Simulation summary

PET-OMAD-S (machine-learned potential) gives MgTlH<sub>3</sub> (magnesium thallium hydride) (Pm-3m) ((110) biaxial strain, ε = +2%) a strain energy per atom of 2.303 meV/atom and an average in-plane stress (σ<sub>xx</sub> + σ<sub>yy</sub>)/2 (tensile > 0) of 1.459 GPa.
PBE0 predicts that Sr<sub>2</sub>NiWO<sub>6</sub> (strontium nickel tungsten oxide) (I4/m) (remark: not the ground state) has a magnetic moment per atom of 0.20 μB/atom.
HSE06@PBE gives MoSTe (R3m) a computed smallest direct gap of 1.988 eV.
MACE-MPA-0 (machine-learned potential) gives HfZrGe<sub>2</sub>O<sub>8</sub> (I-4m2) a stiffness matrix element C44 of 76.90 GPa.
PET-MAD-S 1.6 (machine-learned potential) predicts that Cu<sub>2</sub>CdSiSe<sub>4</sub> (I-4) has a modulus of rigidity (Hill average) of 23.62 GPa, a VRH Young's modulus of 62.95 GPa, a stiffness matrix element C11 of 81.96 GPa, a stiffness matrix element C12 of 51.26 GPa, a stiffness matrix element C13 of 53.54 GPa and a stiffness matrix element C33 of 82.86 GPa.
PW91 predicts that KScPb<sub>2</sub>O<sub>6</sub> (potassium scandium lead oxide) (Amm2) (remark: doubtful: it includes the strain energy of another functional's geometry) has an E<sub>form</sub> of -1.39 eV atom⁻¹.
PBEsol gives HfNiSi<sub>4</sub> (hafnium nickel silicide) (P2/c) a volume per atom of 14.6 Å³ per atom.
PBE predicts that Mg<sub>2</sub>SSe (P-4m2) has a volume per atom of 24.9 Å³ per atom.
PBE gives Al2GaInSc8N12 (P-1) (-4.5% biaxial strain in the (001) plane, other dimensions held) (remark: doubtful) a static dielectric constant of 36.5.
PET-OMat-S+D3(BJ) (machine-learned potential) predicts that a sheet of TiBr<sub>3</sub> (titanium bromide) (strained +0.75% along both in-plane axes) has a strain energy per atom of 0.473 meV/atom and an average in-plane stress σ<sub>2D</sub> (+ tensile, − compressive) of 0.230 N/m.
PBEsol gives Ca<sub>2</sub>HgSb (calcium mercury antimonide) (Fm-3m) ((111) biaxial strain, ε = +1%) a lattice constant a of 7.585 angstrom, a ρ of 6.128 g/cc, an average nearest-neighbor distance of 3.244 angstrom, a minimum first-shell coordination distance d<sub>min</sub> of Ca of 3.243 angstrom, a maximum first-shell bond length around calcium of 3.298 angstrom and a strain perpendicular to the (111) plane of -0.754 %.
PBE predicts that InGaP<sub>2</sub> (indium gallium phosphide) (P3m1) has a lattice constant a of 4.041 angstrom, a lattice parameter c of 6.676 angstrom, a ρ of 4.334 g/cc and an average nearest-neighbor distance of 2.437 angstrom.